Computed values

* amorphous InGaZnO4, Zn atom (bonded to 4 O; 3.92 Å from the defect) at an O vacancy (charge 0; the missing O was bonded to 1 In and 3 Zn; nearest metals In at 1.6 Å, Zn at 1.8 Å, Zn at 2.2 Å, Zn at 2.6 Å and In at 3.2 Å): DFT-r2SCAN (remark: not checked against measurements; a learned potential made the glass; with the core hole its sign may differ) initial-state Zn 1s core-level binding energy shift relative to the Zn average in the defect-free film 0.10 eV, initial-state ΔBE(Zn 1s) vs. the same atom without the defect 0.05 eV